Simulation summary

Within DFT (r2SCAN), Zr4GaC2Sb in P-6m2 is found to have an imaginary part of the dielectric constant due to interband transitions at 3 eV of 12 and an imaginary part of the dielectric constant due to interband transitions at 5 eV of 10.
ZnAgLaCa in F4̄3m, No. 216 was studied in DFT (r2SCAN), where its imaginary part of the dielectric constant due to interband transitions at 0.5 eV equals 76, its imaginary part of the dielectric constant due to interband transitions at 0.75 eV equals 27, its imaginary part of the dielectric constant due to interband transitions at 1 eV equals 20, its imaginary part of the dielectric constant due to interband transitions at 1.25 eV equals 15, its imaginary part of the dielectric constant due to interband transitions at 1.5 eV equals 14 and its imaginary part of the dielectric constant due to interband transitions at 2 eV equals 13.